| Formula | System | Theory | Remark | S–T gap E_singlet − E_triplet (without ZPVE) [eV] |
|---|---|---|---|---|
| gaseous WF2(NH2)⁻ | triplet, anion of: amidodifluorotungsten | ωB97M-V//ωB97X-D3(BJ) | the singlet is spin-contaminated, so the true gap may differ much | 0.24 |
| gaseous Ir(CO)⁺ | triplet, cation of: carbonyliridium | B2GP-PLYP-D3(BJ)//ωB97X-D3(BJ) | the singlet is spin-contaminated, so the true gap is probably about twice this | 0.24 |
| gaseous MoCl2(NCMe) | name: (acetonitrile)dichloromolybdenum | B2GP-PLYP-D3(BJ)//ωB97X-D3(BJ) | the singlet is spin-contaminated, so the true gap is probably about twice this | 0.30 |
| gaseous HfI⁻ | triplet, anion of: hafnium monoiodide | ωB97M-V//ωB97X-D3(BJ) | the singlet is spin-contaminated, so the true gap is probably about twice this | 0.27 |
| gaseous ReOF2⁻ | triplet, anion of: difluorooxorhenium | ωB97M-V//ωB97X-D3(BJ) | a ground state's spin is unsure | 0.02 |
| gaseous MoClBr2⁺ | triplet, cation of: dibromochloromolybdenum | B2GP-PLYP-D3(BJ)//ωB97X-D3(BJ) | the singlet is spin-contaminated, so the true gap is probably about twice this | 0.25 |
| gaseous W(NH2)3⁻ | triplet, anion of: triamidotungsten | B2GP-PLYP-D3(BJ)//ωB97X-D3(BJ) | the singlet is spin-contaminated, so the true gap is probably about twice this; spin-contaminated | 0.20 |
| gaseous Ti(NEtMe)2 | name: bis(ethylmethylamido)titanium | B2GP-PLYP-D3(BJ)//ωB97X-D3(BJ) | the singlet is spin-contaminated, so the true gap is probably about twice this | 0.39 |
| gaseous TiCl2I⁻ | triplet, anion of: dichloroiodotitanium | r²SCAN-D4//ωB97X-D3(BJ) | the singlet is spin-contaminated, so the true gap is probably about twice this | 0.28 |
| gaseous TiCl(OMe)2⁻ | triplet, anion of: chlorodimethoxotitanium | PBE0-D3(BJ)//ωB97X-D3(BJ) | the singlet is spin-contaminated, so the true gap may differ much; a ground state's spin is unsure | 0.15 |
| gaseous PdO(OH)⁺ | triplet, cation of: hydroxooxopalladium | r²SCAN-D4//ωB97X-D3(BJ) | the singlet is spin-contaminated, so the true gap may differ much | 0.19 |
| gaseous Ti(NH2)⁻ | triplet, anion of: amidotitanium | ωB97M-V//ωB97X-D3(BJ) | the singlet is spin-contaminated, so the true gap is probably about twice this | 0.40 |
| gaseous IrCp(thf) | name: (cyclopentadienyl)(tetrahydrofuran)iridium | ωB97M-V//ωB97X-D3(BJ) | a ground state's spin is unsure | 0.27 |
| gaseous V(NMe2)4⁻ | triplet, anion of: tetrakis(dimethylamido)vanadium | r²SCAN-D4//ωB97X-D3(BJ) | the singlet is spin-contaminated, so the true gap is probably about twice this | 0.52 |
| gaseous Nb(NH2)4⁻ | triplet, anion of: tetraamidoniobium | PBE0-D3(BJ)//ωB97X-D3(BJ) | a ground state's spin is unsure; the ion is at best metastable | 0.08 |
| gaseous NHBr⁻ | triplet, in loosely held pieces, anion of: bromohydridonitrogen | PBE0-D3(BJ)//ωB97X-D3(BJ) | - | 0.22 |
| gaseous TiOF⁻ | triplet, anion of: fluorooxotitanium | ωB97M-V//ωB97X-D3(BJ) | the singlet is spin-contaminated, so the true gap may differ much; a ground state's spin is unsure | 0.06 |
| gaseous IrClBr3⁻ | triplet, anion of: tribromochloroiridium | PBE0-D3(BJ)//ωB97X-D3(BJ) | the singlet is spin-contaminated, so the true gap is probably about twice this | 0.26 |
| gaseous TiCpH | name: (cyclopentadienyl)hydridotitanium | ωB97M-V//ωB97X-D3(BJ) | the singlet is spin-contaminated, so the true gap is probably about twice this | 0.31 |
| gaseous RuBr2(CO) | name: dibromo(carbonyl)ruthenium | PBE0-D3(BJ)//ωB97X-D3(BJ) | the singlet is spin-contaminated, so the true gap may differ much | 0.26 |
| gaseous MoO(Me-amd)⁻ | triplet, anion of: (N,N'-dimethylacetamidinato)oxomolybdenum | B2GP-PLYP-D3(BJ)//ωB97X-D3(BJ) | the singlet is spin-contaminated, so the true gap is probably about twice this; a ground state's spin is unsure; spin-contaminated | -0.22 |
| gaseous P(NH2) | name: amidophosphorus | PBE0-D3(BJ)//ωB97X-D3(BJ) | the singlet is spin-contaminated, so the true gap may differ much; a ground state's spin is unsure | 0.01 |
| gaseous Ni(EtCp)(OH) | name: (ethylcyclopentadienyl)(hydroxo)nickel | PBE0-D3(BJ)//ωB97X-D3(BJ) | the singlet is spin-contaminated, so the true gap is probably about twice this | 0.46 |
| gaseous RuF2(NH2)⁺ | triplet, cation of: amidodifluororuthenium | r²SCAN-D4//ωB97X-D3(BJ) | the singlet is spin-contaminated, so the true gap is probably about twice this | 0.28 |